Calculated properties

PbSiC2 (I-42d)
functional: HSE
calculated direct band gap: 2.21 eV

LiBa7Ca8(O2)16 (P1)
functional: PBE0
cell volume per atom: 14.8 Å³ per atom

monoclinic ZrO2, (110) slab
functional: r²SCAN
E_surf: 1.46 J/m2
observed: ZrO2 (monoclinic, P21/c): mean surface energy 1.9 J/m² (surface enthalpy, derived from calorimetric data)

andalusite (Al2SiO5), interstitial Cu
functional: r2SCAN, against HSE06's band edges
depth of the donor charge transition level from the CBM: 2.06 eV
defect acceptor level above the valence band edge: 5.10 eV
ionization energy of the deepest defect level, measured from the nearer band edge: 2.06 eV

HfW2O8 (C2/m)
functional: r²SCAN
crystal density: 6.48 g/cc
energy relative to competing phases: 35 meV per atom
cohesive energy Ec: 6.78 eV/atom

Pr2CuO4 (Cmce)
functional: HSE
remark: 4f levels left out
calculated direct band gap: 3.53 eV

TiW2Au (P4_2/mmc), (001) slab
functional: RPA, on RPBE's structures
E_ads^RPA(CO): -2.41 eV

(C16H17ONSe)(C16H17O2N) (P1), (100) surface
functional: r2SCAN+D4
E_surf: 0.14 J/m2

GdAl23Ge6O48 (Pm)
functional: r²SCAN
remark: the magnetic order is undecided
total magnetic moment per atom: 0.09 μ_B/atom

YNi4Zn (F-43m), (111) surface
functional: RPBE
remark: on the Ni side of (111), nearest to Ni
DFT-RPBE N2 dissociation barrier starting from the gas-phase molecule: 1.85 eV
RPBE activation energy for N2* dissociation: 2.14 eV
ETS for N2 dissociation in RPBE: 1.85 eV
final-state energy EFS for N2 dissociation (adjacent fragments, RPBE): -0.88 eV

Li5CuCo3Si3O12 (Pc)
functional: r2SCAN+U
largest atom-resolved magnetic moment: 2.52 Bohr magnetons
saturation magnetic polarisation Js: 0.00 T
magnetic energy difference ΔE = E_other − EFM (lowest-energy other order): -3 meV per magnetic atom

tsumgallite (GaO(OH))
functional: r2SCAN+rVV10
bulk modulus B: 148 GPa

Li4SiO4 (Cmcm)
functional: r²SCAN
crystal density: 2.48 g/cc
energy relative to competing phases: -33 meV per atom
cohesive energy Ec: 5.03 eV/atom
observed: Li4SiO4 (orthorhombic): density 2.392 g/cm³ (298 K)

Cs2MgTe2 (P4_2/mcm)
functional: HSE
calculated direct band gap: 2.99 eV
bandgap calculated with spin–orbit coupling (SOC): 2.94 eV

GaSi7Te2 (Cmc2_1)
functional: r2SCAN+D4
crystal density: 3.60 g/cc

TaNF2 (Cmcm)
functional: r2SCAN+rVV10
total magnetic moment per atom: 0.00 μ_B/atom

In5O5(OH)Cl4 (P2_1/m), start: HSE06
functional: G₀W₀@HSE06 with spin-orbit coupling
calculated VBM–CBM gap: 3.00 eV

Li6Cu4Zn4BeSi5S20 (I-4), Ni on the Cu site
functional: the study of a defect (r2SCAN, against HSE06's band edges)
defect formation energy (DFE) with EF at the center of the band gap, under defect-favoring growth conditions: 0.51 eV

AcTaO4 (C2/c)
functional: r2SCAN+rVV10
total magnetic moment per atom: 0.00 μ_B/atom

TaGeSb (P4/nmm)
functional: the RPA on formation and cohesion (on r2SCAN's orbitals)
formation energy from exact exchange plus RPA correlation (EXX+RPA): -0.28 eV/atom
cohesive energy in the random-phase approximation: 5.17 eV/atom

TaWB2 (P2_1/m), (210) slab
functional: r²SCAN
remark: on (210), N next to Ta, H to B and Ta
dissociation barrier of adsorbed NH3 (r2SCAN): 1.26 eV
transition-state (TS) energy for NH3 splitting at the r2SCAN level: -0.22 eV

Ga2TaSbO8 (C2/c)
functional: r²SCAN
total magnetic moment per atom: 0.00 μ_B/atom

BaSrIr (F-43m)
functional: r2SCAN+rVV10
cell volume per atom: 32.1 Å³ per atom

Cr2Te4O11 (P21)
functional: HSE
calculated direct band gap: 3.78 eV
bandgap calculated with spin–orbit coupling (SOC): 3.69 eV